Relaxed structures from a DFT study of these cases:
- an O vacancy with added 2 H near the interface of amorphous ZrO2 on amorphous Al2O3
- an O vacancy near the interface of amorphous ZrO2 on amorphous Al2O3

They can include metastable forms and reference structures, such as a clean host or a free molecule. Learned potentials proposed many of the starting structures, and made any amorphous part.

A periodic cell (Al52H2O157Zr40, charge +4), relaxed in r2SCAN:
251
Lattice="11 0 0 0 11 0 0 0 23.5601" pbc="T T T"
O 0.7 4.493 0.112
Zr 0.006 6.53 0.148
Zr 1.095 9.439 0.32
Zr 4.596 2.21 0.395
O 2.3 0.111 0.521
O 9.599 3.068 0.508
O 3.795 5.346 0.506
O 6.993 7.195 0.5
Zr 8.111 1.766 0.797
O 9.963 8.204 0.997
Zr 7.972 8.859 1.036
Zr 4.435 9.962 1.04
O 1.427 7.572 1.438
O 4.324 7.698 1.434
O 8.523 10.894 1.417
O 7.425 4.93 1.548
O 0.847 1.909 1.615
O 6.249 9.76 1.78
Zr 5.376 5.727 1.87
O 4.307 1.011 1.967
O 4.968 3.616 2.039
Zr 0.03 3.763 2.127
O 10.184 5.774 2.088
O 0.632 9.885 2.301
O 6.952 1.584 2.599
Zr 2.026 0.537 2.71
O 3.232 9.77 2.692
O 1.666 4.269 3.043
Zr 10.654 8.072 2.952
O 8.493 8.914 3.101
Zr 2.956 7.819 3.229
Zr 8.338 5.3 3.314
O 3.965 6.041 3.39
O 6.691 6.648 3.367
Zr 7.424 10.727 3.399
Zr 5.187 2.307 3.551
O 9.525 3.561 3.571
O 1.2 7.028 3.987
O 3.343 1.423 4.126
O 9.045 0.715 4.194
O 6.957 3.878 4.223
O 0.932 0.768 4.402
O 9.417 6.923 4.353
O 6.061 9.501 4.457
Zr 2.74 4.854 4.589
O 4.421 3.712 4.849
Zr 7.511 7.877 4.841
O 10.91 8.969 4.884
Zr 8.389 2.501 4.979
O 6.478 1.378 5.179
O 3.427 8.249 5.175
Zr 10.393 10.8 5.463
O 1.748 3.303 5.6
O 7.557 5.909 5.728
O 8.464 9.64 5.675
Zr 2.334 1.357 5.888
Zr 0.048 7.104 5.873
Zr 5.872 4.66 6.043
O 1.67 5.806 6.129
Zr 4.829 9.303 6.085
O 10.065 1.945 6.302
O 10.24 5.198 6.311
O 4.128 0.31 6.435
O 4.22 5.811 6.429
O 6.543 8.182 6.641
O 1.3 10.803 6.648
O 7.78 3.415 6.729
Zr 5.822 1.273 7.215
Zr 0.743 4.062 7.171
O 5.116 3.166 7.439
O 1.09 8.034 7.422
Zr 8.504 5.261 7.488
Zr 2.901 6.813 7.598
Zr 7.886 9.541 7.608
O 9.949 10.441 7.553
O 9.354 7.366 7.659
O 7.749 0.744 7.833
O 5.888 10.21 7.825
O 1.761 2.291 7.939
O 6.477 5.27 8.05
O 3.84 8.614 7.99
Zr 9.547 1.553 8.241
Zr 0.812 9.932 8.35
O 10.012 3.75 8.443
O 1.579 5.351 8.528
O 4.693 1.155 9.127
Zr 5.176 4.232 9.213
O 4.022 5.996 9.294
Zr 4.348 10.104 9.334
O 10.973 0.683 9.528
O 2.374 10.706 9.463
O 8.555 5.694 9.586
O 8.541 9.177 9.568
Zr 9.763 7.52 9.7
Zr 2.3 1.847 9.844
O 0.255 8.804 10.046
O 8.958 2.147 10.134
O 3.358 3.632 10.067
O 2.277 7.345 10.33
O 6.293 3.072 10.444
O 0.898 3.533 10.531
Zr 9.703 3.995 10.527
Zr 2.071 5.284 10.49
O 6.34 7.715 10.607
O 5.994 10.364 10.574
O 10.873 5.952 10.945
Al 7.418 6.216 10.934
Zr 4.391 7.141 10.947
Zr 5.763 1.274 11.152
O 5.829 5.365 11.174
O 3.755 9.111 11.182
O 3.789 1.294 11.445
Zr 7.493 9.289 11.448
Zr 10.124 0.855 11.472
O 8.645 7.45 11.545
Zr 1.636 8.947 11.607
O 1.305 1.365 11.74
O 8.187 4.654 11.847
O 8.016 0.378 11.924
O 10.22 2.812 12.229
Al 6.546 3.987 12.163
O 3.357 5.952 12.197
Al 0.974 3.084 12.324
O 10.888 10.081 12.275
Al 0.056 6.175 12.723
Al 2.787 1.146 12.912
O 6.433 2.294 12.85
O 1.018 4.754 13.016
H 8.97 6.653 12.982
O 1.227 7.469 12.971
O 6.856 9.025 13.278
O 2.098 10.424 13.341
Al 7.987 1.411 13.509
O 2.283 2.79 13.532
O 9.492 6.069 13.607
O 9.749 0.798 13.751
O 6.664 4.773 13.839
Al 2.832 6.571 13.815
O 4.26 0.59 13.874
Al 0.255 10.684 14.025
O 3.517 8.218 14.148
Al 8.402 4.637 14.189
H 6.83 7.474 14.188
O 8.608 2.9 14.361
Al 3.513 9.998 14.439
O 6.981 0.519 14.69
O 4.401 5.977 14.678
Al 1.595 4.038 14.8
Al 5.421 1.357 14.933
Al 6.817 9.764 14.857
O 0.787 1.192 15.022
Al 10.184 2.165 15.006
O 6.651 7.265 15.132
Al 5.515 4.763 15.201
O 1.961 5.801 15.219
O 10.824 3.894 15.331
Al 4.794 7.631 15.308
O 5.229 3.032 15.441
O 10.742 9.664 15.362
O 5.139 9.529 15.468
O 8.166 9.215 15.843
O 8.389 5.265 15.924
O 2.905 10.713 15.937
Al 2.088 1.288 16.227
O 2.336 3.134 16.159
Al 8.19 7.406 16.191
O 9.569 1.27 16.415
O 9.95 7.117 16.364
Al 9.293 10.462 16.52
Al 10.224 5.199 16.559
O 5.145 0.934 16.74
Al 0.035 8.493 16.666
O 5.855 4.91 17.038
Al 2.189 6.235 16.983
O 4.288 7.478 16.967
Al 4.302 10.351 17.106
Al 5.457 2.622 17.215
O 1.601 7.929 17.302
O 7.21 2.86 17.493
Al 7.644 4.662 17.5
O 0.658 5.511 17.522
Al 8.498 1.702 17.723
O 7.33 7.216 17.725
O 7.986 0.026 17.784
O 10.318 9.737 17.788
O 2.454 1.502 17.923
Al 2.506 3.354 17.95
O 9.506 4.34 18.014
O 3.157 5.175 18.029
Al 5.607 7.763 18.086
O 5.581 9.538 18.169
O 3.016 10.082 18.394
O 4.368 3.155 18.529
Al 4.864 5.032 18.602
Al 2.146 8.658 18.84
Al 6.998 10.225 18.957
O 1.114 3.547 19.088
Al 0.117 5.068 19.218
O 7.598 5.114 19.244
O 9.104 2.061 19.305
O 5.303 6.624 19.367
Al 10.667 10.377 19.41
Al 2.626 0.501 19.464
Al 8.015 6.923 19.474
O 9.755 6.807 19.625
O 0.811 0.637 19.739
O 7.668 8.803 19.721
Al 8.783 3.829 19.763
O 0.67 8.981 19.79
O 1.117 6.227 20.18
O 3.027 7.921 20.159
O 6.669 0.446 20.251
O 2.697 2.023 20.439
Al 0.934 2.327 20.362
O 5.295 4.428 20.388
O 9.395 10.766 20.545
Al 3.931 3.224 20.576
Al 0.008 7.553 20.579
Al 8.241 1.285 20.709
O 10.234 4.226 20.703
O 3.688 10.648 20.778
Al 2.672 6.311 21.012
O 7.816 3.038 21.056
Al 5.713 6.047 21.139
O 7.273 6.916 21.193
O 2.945 4.534 21.345
Al 5.242 0.28 21.43
Al 7.206 8.65 21.421
Al 3.923 8.899 21.364
O 5.02 2.217 21.585
O 5.629 9.358 21.643
Al 6.346 3.427 21.839
O 4.338 6.936 21.906
O 0.391 2.394 22.072
O 0.069 8.062 22.288
Al 9.477 10.597 22.302
O 8.424 0.989 22.48
Al 10.299 3.832 22.531
O 6.335 5.034 22.559
O 8.348 9.27 22.595
O 1.977 6.377 22.719
O 9.377 5.479 22.918
O 0.022 10.928 23.038
Al 2.469 4.524 23.112
O 3.115 8.872 23.054
O 5.079 0.319 23.214
Al 1.234 1.501 23.437
O 2.725 2.747 23.408
O 6.541 2.678 23.507
Al 7.701 5.684 23.466
Al 3.456 7.07 23.532

A periodic cell (Al52H2O157Zr40, charge +4), relaxed in r2SCAN:
251
Lattice="11 0 0 0 11 0 0 0 23.5601" pbc="T T T"
O 0.7 4.492 0.113
Zr 0.007 6.53 0.148
Zr 1.094 9.438 0.323
Zr 4.597 2.207 0.395
O 2.3 0.111 0.522
O 9.598 3.068 0.507
O 3.793 5.347 0.509
O 6.997 7.194 0.499
Zr 8.112 1.766 0.796
O 9.971 8.207 0.999
Zr 7.977 8.857 1.036
Zr 4.437 9.96 1.041
O 1.435 7.57 1.435
O 4.327 7.699 1.434
O 8.525 10.895 1.418
O 0.846 1.908 1.614
O 7.426 4.931 1.552
O 6.253 9.758 1.778
Zr 5.377 5.729 1.871
O 4.311 1.01 1.968
O 4.97 3.617 2.037
Zr 0.03 3.763 2.126
O 10.186 5.778 2.09
O 0.637 9.881 2.305
O 6.954 1.587 2.599
Zr 2.027 0.538 2.709
O 3.236 9.772 2.694
O 1.666 4.268 3.043
Zr 10.658 8.065 2.957
O 8.496 8.914 3.102
Zr 2.956 7.821 3.23
Zr 8.339 5.303 3.318
O 3.967 6.044 3.39
O 6.692 6.65 3.371
Zr 7.426 10.729 3.393
Zr 5.186 2.313 3.552
O 9.524 3.559 3.567
O 1.206 7.023 3.986
O 3.337 1.436 4.12
O 9.043 0.715 4.2
O 6.962 3.883 4.227
O 0.931 0.767 4.401
O 9.418 6.924 4.356
O 6.064 9.508 4.455
Zr 2.736 4.862 4.588
O 4.423 3.722 4.848
Zr 7.512 7.881 4.846
O 10.915 8.964 4.889
Zr 8.393 2.504 4.981
O 6.475 1.386 5.181
O 3.428 8.254 5.176
Zr 10.395 10.796 5.463
O 1.753 3.31 5.603
O 7.561 5.914 5.733
O 8.471 9.635 5.677
Zr 2.329 1.362 5.885
Zr 0.04 7.101 5.889
Zr 5.874 4.673 6.044
O 1.671 5.813 6.134
Zr 4.827 9.317 6.08
O 10.067 1.948 6.303
O 10.244 5.173 6.29
O 4.122 0.326 6.425
O 4.225 5.823 6.431
O 6.543 8.196 6.645
O 7.778 3.411 6.733
O 1.298 10.808 6.652
Zr 5.814 1.294 7.208
Zr 0.75 4.068 7.176
O 5.11 3.185 7.443
O 1.098 8.046 7.423
Zr 8.516 5.255 7.49
Zr 2.906 6.827 7.598
Zr 7.871 9.573 7.607
O 9.943 10.452 7.551
O 9.405 7.316 7.651
O 7.742 0.761 7.841
O 5.877 10.236 7.81
O 1.764 2.293 7.944
O 3.845 8.627 7.987
O 6.488 5.277 8.051
Zr 9.546 1.564 8.241
O 10.019 3.761 8.447
Zr 0.806 9.943 8.354
O 1.587 5.363 8.531
O 4.663 1.174 9.122
Zr 5.184 4.25 9.214
O 4.031 6.011 9.299
Zr 4.345 10.118 9.331
O 10.957 0.681 9.531
O 8.543 9.154 9.531
O 2.366 10.706 9.477
O 8.555 5.688 9.6
Zr 9.772 7.514 9.694
Zr 2.326 1.857 9.843
O 0.253 8.805 10.047
O 8.963 2.167 10.137
O 3.37 3.645 10.076
O 2.287 7.361 10.332
O 6.3 3.088 10.447
O 0.906 3.546 10.531
Zr 9.713 4.005 10.536
Zr 2.081 5.296 10.491
O 6.014 10.391 10.527
O 6.344 7.721 10.582
O 10.88 5.96 10.947
Al 7.423 6.233 10.939
Zr 4.4 7.16 10.952
Zr 5.781 1.286 11.15
O 5.841 5.381 11.195
O 3.768 9.128 11.182
Zr 7.489 9.299 11.435
Zr 10.126 0.868 11.474
O 3.81 1.299 11.457
O 8.648 7.462 11.547
Zr 1.642 8.961 11.6
O 1.321 1.375 11.733
O 8.02 0.402 11.912
O 8.199 4.659 11.887
O 10.234 2.822 12.237
Al 6.55 3.999 12.17
O 3.365 5.959 12.196
Al 0.988 3.092 12.321
O 10.892 10.092 12.27
Al 0.065 6.186 12.723
Al 2.796 1.149 12.916
O 6.437 2.312 12.856
O 1.028 4.764 13.018
H 8.984 6.675 12.991
O 1.234 7.479 12.967
O 6.776 9.111 13.206
O 2.1 10.426 13.341
Al 7.98 1.402 13.515
O 2.288 2.794 13.536
O 9.506 6.087 13.613
O 9.748 0.799 13.75
Al 2.83 6.57 13.811
O 4.258 0.585 13.888
O 6.669 4.821 13.869
Al 0.254 10.684 14.024
Al 8.429 4.63 14.17
O 3.511 8.214 14.151
H 6.705 6.729 14.328
O 8.6 2.894 14.366
Al 3.509 9.993 14.441
O 6.983 0.494 14.693
O 4.413 5.971 14.675
Al 1.595 4.039 14.803
Al 6.809 9.717 14.821
O 0.787 1.19 15.023
Al 5.426 1.321 14.957
Al 10.182 2.16 15.006
O 6.636 7.271 15.133
Al 5.486 4.728 15.225
O 1.972 5.799 15.222
O 10.819 3.897 15.323
Al 4.786 7.634 15.309
O 5.23 3.002 15.45
O 10.736 9.659 15.355
O 5.139 9.514 15.48
O 8.157 9.194 15.826
O 8.388 5.276 15.913
O 2.903 10.704 15.942
Al 2.088 1.283 16.229
O 2.334 3.131 16.161
Al 8.192 7.389 16.184
O 9.563 1.259 16.41
O 9.954 7.113 16.367
Al 9.276 10.45 16.509
Al 10.229 5.203 16.558
Al 0.034 8.494 16.665
O 5.148 0.914 16.76
O 5.849 4.895 17.042
Al 2.2 6.237 16.988
O 4.271 7.465 16.967
Al 4.298 10.334 17.114
Al 5.458 2.601 17.23
O 1.598 7.928 17.305
O 7.211 2.853 17.49
Al 7.646 4.657 17.492
O 0.665 5.506 17.52
Al 8.495 1.69 17.719
O 7.329 7.213 17.723
O 7.977 0.015 17.776
O 10.309 9.736 17.781
O 2.454 1.499 17.925
Al 2.503 3.35 17.953
O 9.504 4.339 18.004
O 3.16 5.165 18.033
Al 5.6 7.746 18.082
O 5.574 9.519 18.177
O 3.01 10.077 18.398
O 4.369 3.144 18.537
Al 4.865 5.018 18.611
Al 2.14 8.654 18.844
Al 6.994 10.214 18.955
O 1.11 3.543 19.088
Al 0.117 5.067 19.217
O 7.596 5.107 19.237
O 9.101 2.056 19.3
O 5.299 6.613 19.368
Al 10.661 10.374 19.404
Al 2.624 0.497 19.466
Al 8.015 6.919 19.471
O 9.755 6.796 19.622
O 0.807 0.633 19.736
O 7.677 8.8 19.721
Al 8.78 3.823 19.758
O 0.661 8.977 19.787
O 6.666 0.441 20.246
O 1.117 6.224 20.18
O 3.024 7.919 20.162
O 2.692 2.019 20.443
Al 0.929 2.322 20.362
O 5.295 4.421 20.395
O 9.393 10.765 20.543
Al 3.928 3.217 20.582
Al 0.004 7.548 20.578
Al 8.238 1.28 20.706
O 10.23 4.221 20.7
O 3.688 10.645 20.779
Al 2.671 6.309 21.013
O 7.813 3.033 21.051
Al 5.712 6.044 21.142
O 7.271 6.912 21.189
O 2.945 4.531 21.347
Al 5.242 0.275 21.43
Al 7.208 8.646 21.42
Al 3.924 8.896 21.365
O 5.019 2.211 21.587
O 5.631 9.354 21.641
Al 6.345 3.425 21.838
O 4.336 6.934 21.907
O 0.389 2.392 22.072
O 0.067 8.059 22.287
Al 9.477 10.596 22.3
O 8.421 0.986 22.478
Al 10.299 3.832 22.53
O 6.337 5.032 22.561
O 8.35 9.268 22.594
O 1.976 6.375 22.718
O 9.378 5.478 22.917
O 0.022 10.927 23.038
Al 2.47 4.524 23.114
O 3.114 8.871 23.055
O 5.08 0.315 23.213
Al 1.233 1.5 23.437
O 2.726 2.746 23.409
O 6.541 2.676 23.506
Al 7.703 5.681 23.469
Al 3.452 7.07 23.535

A periodic cell (Al52H2O157Zr40, charge +2), relaxed in r2SCAN:
251
Lattice="11 0 0 0 11 0 0 0 23.5601" pbc="T T T"
O 0.685 4.5 0.133
Zr 10.995 6.549 0.148
Al 3.265 7.123 0.098
Zr 4.608 2.23 0.427
Zr 1.097 9.456 0.37
O 9.594 3.079 0.51
O 7.048 7.249 0.483
O 2.297 0.138 0.577
O 3.708 5.399 0.565
Zr 8.119 1.772 0.825
O 10.066 8.281 1.03
Zr 8.009 8.901 1.065
Zr 4.461 9.971 1.062
O 1.626 7.542 1.301
O 4.351 7.76 1.438
O 8.576 10.919 1.432
O 7.417 4.988 1.573
O 0.832 1.929 1.657
O 6.293 9.802 1.778
Zr 5.337 5.775 1.878
O 4.337 1.046 1.999
O 4.987 3.651 2.014
Zr 10.994 3.793 2.146
O 10.193 5.853 2.103
O 0.731 9.814 2.38
O 6.961 1.606 2.615
O 3.306 9.849 2.737
Zr 2.06 0.585 2.759
Zr 10.619 8.07 3.03
O 1.613 4.307 3.068
O 8.494 8.924 3.12
Zr 2.952 7.912 3.272
Zr 8.298 5.341 3.362
O 3.927 6.128 3.386
O 6.647 6.692 3.386
Zr 7.425 10.765 3.455
Zr 5.181 2.364 3.59
O 9.489 3.594 3.564
O 1.207 7.066 3.963
O 3.282 1.592 4.109
O 9.068 0.738 4.199
O 6.952 3.936 4.222
O 9.389 6.952 4.391
O 0.967 0.748 4.468
O 6.041 9.557 4.465
Zr 2.679 4.946 4.593
O 4.416 3.88 4.726
Zr 7.457 7.932 4.881
O 10.886 8.983 4.946
Zr 8.351 2.51 5.017
O 6.484 1.455 5.19
O 3.415 8.363 5.199
Zr 10.392 10.838 5.521
O 1.801 3.382 5.665
O 7.531 5.995 5.747
O 8.447 9.687 5.655
Zr 2.341 1.41 5.959
Zr 5.844 4.753 5.991
Zr 10.976 7.136 5.975
Zr 4.777 9.459 6.139
O 1.636 5.892 6.155
O 4.167 0.43 6.28
O 10.019 1.96 6.295
O 10.203 5.195 6.304
O 4.199 5.927 6.437
O 7.705 3.469 6.727
O 6.502 8.327 6.681
O 1.298 10.871 6.769
O 4.877 3.291 7.233
Zr 0.732 4.14 7.219
Zr 5.76 1.448 7.428
O 1.104 8.088 7.419
Zr 8.492 5.25 7.552
Zr 2.908 6.916 7.626
Zr 7.808 9.706 7.588
O 9.92 10.445 7.599
O 7.784 0.816 7.718
O 9.416 7.332 7.697
O 1.52 2.33 7.948
O 5.815 10.38 7.945
O 6.444 5.325 8.005
O 3.747 8.77 7.996
Zr 9.57 1.618 8.27
O 9.99 3.762 8.442
Zr 0.767 9.882 8.421
O 1.539 5.489 8.554
O 3.953 1.048 8.84
Zr 5.121 4.267 9.064
O 6.143 2.435 9.283
O 4.059 6.109 9.391
O 8.327 9.181 9.542
Zr 4.286 10.135 9.506
O 10.966 0.716 9.562
O 8.595 5.63 9.618
Zr 2.236 1.81 9.784
O 3.243 3.679 9.824
Zr 9.554 7.456 9.781
O 2.183 10.477 9.804
O 0.086 8.723 10.036
O 8.953 2.185 10.165
O 5.78 8.521 10.245
O 2.298 7.455 10.358
Zr 2.1 5.331 10.489
O 0.853 3.662 10.615
Zr 9.646 4.075 10.619
O 5.818 0.034 10.683
O 10.729 6.056 11.043
Zr 4.327 7.361 11.025
O 5.721 4.16 11.11
Zr 5.663 1.976 11.179
Zr 7.198 9.678 11.191
Zr 10.138 0.91 11.493
O 3.752 1.632 11.468
O 3.648 9.23 11.454
Zr 1.548 9.019 11.583
O 1.298 1.405 11.766
O 8.897 8.149 11.847
O 8.114 0.433 11.977
O 8.332 4.452 12.144
H 9.583 8.822 12.148
Al 6.691 5.179 12.155
O 3.335 5.94 12.187
O 10.226 2.766 12.31
O 10.818 10.04 12.322
Al 0.939 3.158 12.362
Al 10.853 6.272 12.831
Al 2.767 1.218 12.918
O 1.169 7.479 13.005
O 0.822 4.808 13.139
O 6.952 9.058 13.128
O 6.402 2.18 13.169
Al 7.694 7.356 13.166
O 2.054 10.454 13.36
H 6.486 3.137 13.478
Al 8.07 1.301 13.616
O 2.25 2.872 13.554
O 9.222 6.287 13.694
Al 2.774 6.579 13.793
O 4.216 0.598 13.876
O 9.799 0.746 13.852
O 6.649 4.623 13.926
Al 8.47 4.559 14.111
O 3.549 8.184 14.112
Al 0.29 10.669 14.072
Al 3.504 9.975 14.396
O 8.617 2.818 14.476
O 4.439 5.931 14.635
O 7.031 0.366 14.735
Al 1.564 4.057 14.836
Al 6.866 9.595 14.836
Al 5.484 1.286 14.885
O 6.816 7.359 14.911
O 0.834 1.184 15.07
Al 10.221 2.129 15.079
O 1.999 5.796 15.247
Al 4.905 7.577 15.2
Al 5.464 4.694 15.258
O 10.822 3.859 15.406
O 5.171 9.481 15.408
O 10.8 9.627 15.4
O 5.219 2.956 15.489
O 8.249 9.158 15.838
O 8.405 5.218 15.942
O 2.93 10.659 15.935
Al 8.215 7.307 16.137
Al 2.154 1.267 16.235
O 2.353 3.131 16.18
O 9.985 7.066 16.401
O 9.626 1.222 16.491
Al 9.317 10.419 16.544
Al 10.229 5.175 16.588
O 5.177 0.853 16.736
Al 0.055 8.45 16.697
O 4.366 7.435 16.877
O 5.868 4.894 17.049
Al 2.221 6.21 17
Al 4.329 10.276 17.075
Al 5.465 2.521 17.238
O 1.63 7.895 17.334
O 7.216 2.814 17.509
Al 7.652 4.619 17.491
O 0.693 5.463 17.531
Al 8.507 1.658 17.75
O 7.357 7.194 17.701
O 10.334 9.694 17.819
O 7.999 10.982 17.806
O 2.51 1.484 17.934
Al 2.531 3.339 17.963
Al 5.636 7.715 18.039
O 9.536 4.319 18.056
O 3.194 5.154 18.054
O 5.6 9.486 18.155
O 3.04 10.052 18.392
O 4.407 3.127 18.553
Al 4.906 5.005 18.624
Al 2.162 8.643 18.862
Al 6.996 10.186 18.969
O 1.144 3.514 19.117
Al 0.138 5.029 19.221
O 7.593 5.088 19.231
O 9.1 2.048 19.329
O 5.322 6.618 19.364
Al 10.686 10.357 19.428
Al 2.666 0.472 19.466
Al 8.002 6.903 19.471
O 9.742 6.798 19.639
O 0.843 0.614 19.743
O 7.668 8.777 19.749
Al 8.79 3.822 19.774
O 0.689 8.964 19.814
O 1.129 6.216 20.155
O 3.047 7.903 20.166
O 6.674 0.423 20.259
Al 0.972 2.293 20.389
O 5.3 4.436 20.418
O 2.729 1.991 20.459
Al 3.947 3.211 20.595
Al 0.008 7.529 20.579
O 9.416 10.765 20.559
Al 8.237 1.278 20.728
O 10.238 4.224 20.72
O 3.718 10.617 20.778
Al 2.678 6.3 21.019
O 7.816 3.042 21.071
Al 5.677 6.063 21.184
O 7.263 6.887 21.208
O 2.955 4.515 21.361
Al 3.939 8.858 21.401
Al 5.252 0.263 21.452
Al 7.221 8.623 21.458
O 5.042 2.213 21.596
O 5.646 9.341 21.687
Al 6.353 3.438 21.865
O 4.297 6.942 21.953
O 0.41 2.396 22.09
O 0.031 8.053 22.281
Al 9.495 10.603 22.316
O 8.428 0.987 22.492
Al 10.305 3.838 22.542
O 6.305 5.042 22.608
O 8.374 9.273 22.608
O 1.921 6.349 22.669
O 9.37 5.485 22.93
Al 2.454 4.535 23.127
O 3.083 8.91 23.056
O 0.032 10.944 23.063
O 5.075 0.329 23.229
O 2.727 2.761 23.44
Al 1.236 1.519 23.484
O 6.556 2.678 23.519
Al 7.695 5.705 23.486
